Calculated properties

## aqueous Si–N hydrolysis assisted by H3PO4 at the SiF-NH corner site of a Si4(NH)6 cage cluster model of silicon nitride with the remaining corners capped by H, explicit solvation by 3 further H2O, 1 mol dm⁻³ etchant, associative mechanism as an alternative to the lowest route found
PBE0-D3(BJ)/SMD//B3LYP-D4 results
remark: this method missed its lab check; ωB97M-V's Si-N barriers are far below those from measured etch rates
Gibbs free energy of activation ΔG‡ at 25 °C for the greatest climb from the reactants or any previously reached minimum: 17.0 kJ mol⁻¹

## the aqueous cleavage of the Si-Br bond of SiH(SiH3)2-Br (a cluster model of silicon after a halogen's etch) by F⁻, 3 further explicit waters, etchant at 1 mol/L, associative path
r²SCAN-D4/SMD//B3LYP-D4 results
remark: this method missed its lab check; rough, as its top isn't a saddle
Gibbs free energy of activation ΔG‡ at 25 °C for the greatest climb from the reactants or any previously reached minimum: 32.0 kJ mol⁻¹
log10 of the Eyring rate constant per bond (s⁻¹) at 25 °C and 1 M etchant: 7.2